Calculated properties

We ran r2SCAN meta-GGA on monoclinic InN4Sc2Y in P2/m, monoclinic and found that its me* is 0.33 m₀.
When tetragonal HgLi2SiTe4 in I-42m, tetragonal is calculated with r2SCAN meta-GGA, the me* is 0.15 m₀.
We ran HISS on tetragonal Cs2I4S in I4/mmm, tetragonal and found that its me* is 0.58 m₀.
When rhombohedral CdMgTe4Zn2 in R3m, rhombohedral is calculated with r2SCAN meta-GGA, the me* is 0.13 m₀.